First-principles data

The band of the C-H stretch of CH bonded to two C and Ru (the higher in wavenumber of 2 such; 7 modes per cell) at the reacting site after the step Ru(EtCp)2 → C14H17Ru* + H* (Ru(EtCp)2 dissociates at a C-H bond of an ethyl's CH3) on Ir(111), with a quarter layer of O in fcc hollows (2×2) (1.0 nm² supercell) was studied in PBEsol (remark: such values missed their lab check in r2SCAN+rVV10; the product may have lower forms), where its intensity-weighted band centre (harmonic) equals 3148 cm-1.
Within HSE06 on r2SCAN+rVV10 geometries, wurtzite GaN with Zn on 37.5% of the cation sites and W on 12.5% of the cation sites (stress-free, one quasi-random Ga24Zn18W6N48 cell, uniform polarization reversal through the layered hexagonal structure) (remark: not checked against measurements; a structure has almost no gap, so the k-mesh may be too coarse; an electronic state is unsure) is found to have a polarisation switching barrier of 216.2 meV per formula unit.
Within LAK on r2SCAN geometries, a Ga atom (bonded to 5 O; 3.35 Å from the defect) at an O vacancy holding two H (charge 0; as two H on metals; the missing O was bonded to 2 In and 2 Ga; nearest metals Ga at 2.0 Å, Ga at 2.0 Å, In at 2.6 Å, In at 2.6 Å and Ga at 3.5 Å) in amorphous InGaO_x (In/Ga = 2/1) (remark: such values missed their lab check; a learned potential made the glass) is found to have a NQCC C_Q for Ga-71 of -23.5 MHz.
Si_Al-Y_Al in AlN (charge 0, spin 1/2, about C1 symmetry, nucleus: Y with 5 N at 2.15 to 2.92 Å, part of the defect, 2.96 Å from the atom with the most spin) was studied in r2SCAN on HSE06 geometries (remark: the isotropic part lacks core polarization), where its A_iso(⁸⁹Y) equals -23.7 MHz and its ⁸⁹Y dipolar hyperfine coupling constant T (A∥ = A_iso + 2T) equals -10.3 MHz.
A Zn atom (neighbours O at 1.92, 1.94, 2.00 and 2.07 Å; nearest metal Zn at 2.95 Å) in amorphous In-Zn oxide (In:Zn = 2:1) (defect-free, quenched sample 3) was studied in LAK ΔSCF on r2SCAN geometries (remark: not checked against measurements; a learned potential made the glass), where its ΔBE(Zn 2p) relative to the Zn mean in the defect-free film equals 0.13 eV.
Within r²SCAN, a Zn atom (neighbours O at 1.94, 1.94 and 2.03 Å; H at 1.62 Å; nearest metal Ga at 2.84 Å; 1.62 Å from the defect) at an O vacancy holding one H (charge -1; as H on metal; the missing O was bonded to 3 In; nearest metals In at 1.7 Å, In at 1.7 Å, In at 2.2 Å, Zn at 3.1 Å and Zn at 3.3 Å) in low-density non-crystalline InGaZnO4 (mass density 4.75 g/cm³) (remark: not checked against measurements; a learned potential made the glass; it may ionize in a larger cell; metals trap two of the electrons, and in HSE06 such forms are almost never as stable as charge +1; without the cell's charged background, about 0.2 eV higher per unit of positive charge; with the core hole its sign may differ) is found to have a ΔEB(Zn 1s, initial state) with respect to the pristine-film Zn average of 0.41 eV and an initial-state chemical shift of the Zn 1s XPS binding energy from the same atom's defect-free value of 0.27 eV.
Within DD-PBE0 on HSE06 geometries, Ca_Al-Si_Al in α-Al2O3 (space group R-3c) (charge +1, spin 1/2, about C1 symmetry, nucleus: Ca with 6 O at 2.06 to 2.36 Å, part of the defect, 4.07 Å from the atom with the most spin) is found to have a ⁴³Ca quadrupolar coupling constant CQ of -5.08 MHz and a Voronoi spin population of the atom of 0.015 electrons.
Within rev-vdW-DF2, MoO2F2 adsorbed on Mo(110) already carrying 14.3 Zn adatoms per square nanometre (1.12 nm² surface supercell) (remark: this method missed its lab check on clean surfaces) is found to have an adsorption energy, with more negative values meaning stronger binding of -1.12 eV.
Within HSE06 on r2SCAN geometries, an O atom (neighbours Ga at 1.95 Å (which has 3 O), In at 2.14 Å (5 O), In at 2.15 Å (6 O), In at 2.36 Å (6 O); 3.03 Å from the defect) at an O vacancy holding one H (charge +1; as H on metal; the missing O was bonded to 1 In, 1 Ga and 2 Zn; nearest metals Ga at 1.9 Å, Zn at 2.3 Å, In at 2.5 Å, Zn at 2.6 Å and Ga at 3.2 Å) in a-In–Ga–Zn–O with cation ratio In:Ga:Zn = 3:2:1 (remark: such values missed their lab check; a learned potential made the glass; includes a lasting rearrangement of the glass; the sign means little, as η is near 1) is found to have a C_Q (e²qQ/h) of ¹⁷O of 2.42 MHz and an EFG asymmetry parameter η of 0.97.
Within HSE06, a vacancy of Te in zinc-blende CdTe (space group F-43m) (in its lowest form at each charge) (remark: not checked against measurements) is found to have a thermodynamic transition level ε(+2/0) relative to the valence band maximum at a hydrostatic volumetric strain of -1.5% of 1.038 eV, a thermodynamic transition level ε(+2/0) relative to the valence band maximum at a hydrostatic volumetric strain of +1.5% of 1.256 eV, a charge transition level ε(+2/0) relative to the VBM at -2% biaxial strain in the (001) plane, most favorable defect orientation of 0.962 eV, a charge transition level ε(+2/0) relative to the VBM at +2% biaxial strain in the (001) plane, most favorable defect orientation of 1.147 eV, a Fermi level above EV at which the stable charge state changes between +2 and 0, for the lowest-energy defect orientation at -1% strain under uniaxial stress along [110] of 1.064 eV and a Fermi level above EV at which the stable charge state changes between +2 and 0, for the lowest-energy defect orientation at +1% strain under uniaxial stress along [110] of 1.145 eV.
the transition structure for the gas-phase insertion reaction between Sn(CH3)4 and SiCl2 to give Sn(SiCl2CH3)(CH3)3 (on the S = 0 spin surface) was studied in ωB97X-D3(BJ), where its imaginary frequency ν‡ (absolute value) equals 299 cm-1 and its net Hirshfeld charge on the first reactant moiety equals 0.22 e.
Si on Ga's site next to Zn on Ga's site in beta-Ga2O3 (space group C2/m) (in its lowest form at each charge) was studied in HSE06 (remark: not checked against measurements), where its ΔEf (q = 0) at a hydrostatic volume change ΔV/V0 = -1.5% equals -39 meV, its ΔEf (q = 0) at a hydrostatic volume change ΔV/V0 = +1.5% equals 35 meV, its ΔE_form (-2% biaxial strain, (001) plane, q = 0) equals -50 meV, its ΔE_form (+2% biaxial strain, (001) plane, q = 0) equals 37 meV, its formation energy change ΔE_form of the defect in charge state 0 (uniaxial stress ∥ [100], -1% strain) equals -2 meV and its formation energy change ΔE_form of the defect in charge state 0 (uniaxial stress ∥ [100], +1% strain) equals 1 meV.
Within r²SCAN, a Zn atom (bonded to 4 O; 3.96 Å from the defect) (the higher in coupling of 2 such) at an O vacancy holding one H (charge +1; as H on metal; the missing O was bonded to 3 Ga; nearest metals Ga at 1.9 Å, Ga at 2.4 Å, Ga at 2.8 Å, Zn at 2.9 Å and Zn at 3.4 Å) in amorphous GaZnO_x (Ga/Zn = 1/1) (remark: such values missed their lab check; a learned potential made the glass; the sign means little, as η is near 1) is found to have a ⁶⁷Zn quadrupole coupling constant (C_Q) of -13.0 MHz and an EFG asymmetry parameter η of 0.91.
Within HISS, V_O in amorphous In-Ga-Zn-O (In:Ga:Zn = 3:1:1 at. ratio) (no. of sampled sites that can trap electrons: 30, Fermi level position: CBM) (remark: a learned potential made the glass; not checked against measurements) is found to have a percentage of sites whose stable charge state is 0 of 57 % and a percentage of sites whose stable charge state is +2 of 43 %.
an O vacancy with added N near the interface of amorphous Al2O3 on ZnO(11-20) (0.5 Å deep in ZnO, measured from interface 1) was studied in HSE06 (remark: one site in one model; this method missed its lab check), where its isotropic hyperfine coupling constant A_iso of the 14N nucleus with the most spin density, charge state +3 equals 18.1 MHz.
W on Ga's site near the interface of amorphous Al2O3 on amorphous InGa3Zn2O8 (6.4 Å into the amorphous InGa3Zn2O8 from interface 1) was studied in HISS (remark: one site in one model; shallow levels aren't counted; includes a wider rearrangement of the stack), where its stable charge state at the VBM of amorphous InGa3Zn2O8 equals 3 e and its q(EF = E_CBM), a-InGa3Zn2O8 equals 2 e.
Antimony impurity atoms dissolved in ZrSi2 (space group Cmcm) (chemical-potential range limited by precipitation of the pure elements or by vacancies forming spontaneously, without other compounds as competing phases) was studied in RPBE on r2SCAN geometries (remark: the same calculation in r2SCAN missed its lab check), where its Zr-rich equilibrium activation enthalpy of diffusion via V_Si, with its most stable site as the zero of energy equals 0.70 eV and its equilibrium activation energy Q for diffusion via Si vacancies in the Si-rich limit, measured from its lowest-energy site equals 1.52 eV.
An O atom (bonded to 1 In, 1 Ga and 1 Zn; 2.78 Å from the defect) at an O vacancy holding one H (charge +1; as H on metal; the missing O was bonded to 1 In and 2 Ga; nearest metals Ga at 1.8 Å, In at 1.9 Å, Ga at 2.8 Å, Ga at 3.3 Å and Ga at 3.4 Å) in a-In–Ga–Zn–O with cation ratio In:Ga:Zn = 2:3:1 was studied in r²SCAN (remark: not checked against measurements; a learned potential made the glass; without the cell's charged background, about 0.2 eV higher per unit of positive charge; with the core hole its sign may differ), where its ΔEB(O 1s, initial state) with respect to the pristine-film O average equals -0.15 eV and its initial-state chemical shift of the O 1s XPS binding energy from the same atom's defect-free value equals 0.03 eV.
Within PBEsol, Ni3Al (space group Pm-3m) (AuCu₃-type structure, shear strain on (111) in [-1-12], with all other stresses allowed to relax) is found to have an ε⊥ (normal to the slip plane) at shear strain γ = 1.4% of 0.0 %, an ε⊥ (normal to the slip plane) at shear strain γ = 3.5% of 0.1 %, an ε⊥ (normal to the slip plane) at shear strain γ = 7% of 0.2 %, an ε⊥ (normal to the slip plane) at shear strain γ = 10.5% of 0.6 % and an ε⊥ (normal to the slip plane) at shear strain γ = 14% of 1.2 %.
Within RPBE-D3//r2SCAN+rVV10, iPrOH adsorbed on bare In0.5Ga0.5As(110) (0.69 intact molecules per nm²) (remark: the same calculation in r2SCAN+rVV10 missed its lab check; the alloy is an ordered stand-in) is found to have an Ead (negative values indicate attraction to the surface) of -0.84 eV.
Within HSE06 on r2SCAN geometries, a Zn atom (bonded to 4 O; 3.62 Å from the defect) at an O vacancy (charge +2; the missing O was bonded to 1 Ga and 3 Zn; nearest metals Zn at 1.7 Å, Zn at 2.4 Å, Ga at 2.4 Å, Zn at 3.0 Å and Ga at 3.3 Å) in amorphous In-Ga-Zn oxide (In:Ga:Zn = 1:1:2) (remark: such values missed their lab check; a learned potential made the glass; includes a lasting rearrangement of the glass) is found to have a ⁶⁷Zn quadrupole coupling constant (C_Q) of 22.7 MHz.
Al on Si's site next to Al on Si's site in 3C-SiC (space group F-43m) (3C polytype, charge -1, spin 1/2, about C2v symmetry, nucleus: C with 4 Si at 1.87 to 1.89 Å, 3.0 Å from the atom with the most spin, mean of 4 alike) was studied in DD-PBE0 on HSE06 geometries, where its ¹³C isotropic hyperfine parameter a_iso equals 2.29 MHz, its ¹³C anisotropic hyperfine parameter b (A∥ = a + 2b) equals 2.78 MHz and its Voronoi spin population of the atom equals 0.023 electrons.
Interstitial Li in GaAl3P4 (space group P-43m) (an ordered alloy) was studied in DD-RSH-CAM + a hydrogenic model with r2SCAN's band mass (remark: a lower state may be missing; this method missed its lab check), where its (1+/0) defect level above the top of the valence band equals 2.31 eV and its (1+/0) defect level below the bottom of the conduction band equals 0.15 eV.
The band of the O-H stretch of hydrogen-bonded OH bonded to Hf (one mode per cell) at the reacting site after the step O-Hf(C5H5)2Cl* + H2O → O-Hf(C5H5)2(OH)* + HCl (earlier: HfCp2Cl2 binds at O-H and loses Cl as HCl) on α-cristobalite SiO2(101) with a single-silanol density of 4.9 nm⁻² (1.6 nm² supercell) was studied in PBEsol (remark: not checked against measurements; another conformer than in r2SCAN+rVV10; the product may have lower forms; rough, from few k-points), where its sum of the two in-plane components of the infrared intensity per cell equals 360 km/mol.
Within HSE06 on r2SCAN geometries, an O atom (bonded to 1 In and 2 Ga; 3.09 Å from the defect) at interstitial H (charge +1; as a hydroxyl; nearest metals Ga at 2.5 Å, Ga at 2.6 Å, In at 2.8 Å, Ga at 2.8 Å and Ga at 2.8 Å) in amorphous In-Ga oxide (In:Ga = 1:5) (remark: such values missed their lab check; a learned potential made the glass; includes a lasting rearrangement of the glass) is found to have a C_Q (e²qQ/h) of ¹⁷O of 6.24 MHz.
the decomposition of WOCl4* to WOCl3* + Cl* over silicon-terminated tetragonal WSi2(112) with preadsorbed iodine (5.6 atoms/nm²) (1.24 nm² surface supercell) was studied in harmonic transition-state theory on optB88-vdW//rev-vdW-DF2 (remark: the same calculation in rev-vdW-DF2 missed its lab check on clean surfaces' barriers; the surface itself rearranges; the layer rearranges into a higher form than its reference, and a lower one may exist; the layer has a lower arrangement that the search missed; the barrier may be too high, as the path starts above the reactants' lowest state; the saddle has no imaginary mode on a rigid slab; may include a further rebuilding of the surface; may be too fast, as any rise to the separated fragments isn't counted), where its log10 of the forward rate constant in s⁻¹ at 200 °C equals 3.2, its log10 of the forward rate constant in s⁻¹ at 300 °C equals 4.7 and its log10 of the forward rate constant in s⁻¹ at 400 °C equals 5.8.
wurtzite-type GaN with calcium substituted on 4.17% and germanium on 4.17% of the cation sites (zero stress, one Ga44Ca2Ge2N48 special quasirandom structure (SQS), single-domain) was studied in PBEsol (remark: the same calculation in r2SCAN+rVV10 missed its lab check), where its piezoelectric coefficient d33 equals 3.1 pm/V, its piezoelectric coefficient d31 equals -1.6 pm/V, its piezoelectric coefficient d15 equals -3.6 pm/V and its effective piezoelectric coefficient d33,f of a clamped film along c equals 2.22 pm/V.
Within rev-vdW-DF2 on r2SCAN+rVV10 geometries, the reaction Se-Se + HCl → Se-Cl + H-Se of one molecule with one Se-Se bond in GeSe2 (amorphous) (d(Se–Se) = 2.35 Å for a single typical bond, attacked Se: 1 Se, 1 Ge, leaving Se: 1 Se, 1 Ge, 99° to the bond) (remark: the same calculation in r2SCAN+rVV10 missed its lab check on reaction energies; a learned potential made the glass) is found to have a ΔE_rxn (vs. free molecule + empty glass, negative = favourable) of 0.57 eV.
The etch step (*N)2(*NH)Si(SH) + HF(g) + H2O(g) → (*N)2(*NH)SiF + H2O(g) + H2S(g) (HF replacing SH, with H2O as the proton's relay) on β-Si3N4(0001) with 6.0 NH2 and 6.0 NH per nm² (1.50 nm² cell) was studied in HSE06-D3(BJ)//r2SCAN+rVV10 (remark: r2SCAN+rVV10 missed its lab check on barriers; a barrierless path may exist; a higher saddle may lie on the way), where its reaction barrier measured from the adsorbed initial state equals 2.09 eV.
A C atom (bonded to 2 C and 2 Co) of intact adsorbed dicobalt hexacarbonyl tert-butylacetylene on hydroxylated monoclinic ZrO2(-111), with 4.5 bridging OH per nm² (coverage 0.75 per nm²) was studied in r2SCAN ΔSCF on r2SCAN+rVV10 geometries (remark: not checked against measurements; at best metastable, as a reacted form is lower; less sure, as electrons probably drifted into a level that the hole pulls down), where its core-level C 1s binding-energy shift (relative to C bonded to 2 C and 2 Co in gaseous CCTBA) equals -0.69 eV and its final-state (screening) part of the C 1s shift (relative to C bonded to 2 C and 2 Co in gaseous CCTBA) equals -0.86 eV.
Within HSE06, substitutional Ga on the As site near the interface of Al2O3 on cation-terminated In0.5Ga0.5As(001) (interface 1 (Al2O3 on the upper cation-terminated (001) face of In0.5Ga0.5As), 5.0 Å into In0.5Ga0.5As, bonded to 2 Ga + 2 In) (remark: one site in one model) is found to have a net spin magnetic moment in charge state 0 of 0.00 μB, a d_min of the Ga atom (bond to Ga, q = 0) of 2.425 angstrom and an IAO charge on the gallium atom (q = 0) of -0.15 e.
the exchange reaction RuF5(g) + SiCl4(g) → RuClF4(g) + SiCl3F(g) was studied in PBE0-D3(BJ)//ωB97X-D3(BJ) (remark: not checked against measurements), where its ΔH‡ for the quartet channel at T = 298 K referenced to the isolated reactants equals -29.9 kJ mol⁻¹.